Computed values

- PtTl2As2S6 in P-3: r²SCAN+rVV10 electrons per atom (filled shells, Tl 6s) 1.9, band centre from the valence band top (filled shells, Tl 6s) -4.32 eV, electrons per atom (filled shells, Tl 6p) 1.0, electrons per atom (filled shells, Pt 5d) 8.3, band centre from the valence band top (filled shells, Pt 5d) -4.28 eV, electrons per atom (filled shells, As 4s) 1.7
- Zn5Ir4 in I4/mmm: r2SCAN unscreened plasma energy of free electrons 5.18 eV, least unscreened plasma energy over polarisations 5.02 eV, lowest plasmon 15.47 eV, sunlight absorbed by an opaque piece 41 %, daylight through a 10 nm film 21 %, width of hyperbolic range 0.00 eV
- IrRh2Mo in Amm2: r2SCAN resistivity times mean free path along worst axis 10.3 ×10⁻¹⁶ Ω m²
- CdCa2P2 in Cmc21: r²SCAN shifted to the HSE06 gap refractive index at long wavelengths 2.87, electronic permittivity 8.26, refractive index at 589 nm 3.35, birefringence at long wavelengths 0.083, birefringence at 589 nm 0.171, onset of direct absorption at 1 per μm 2.24 eV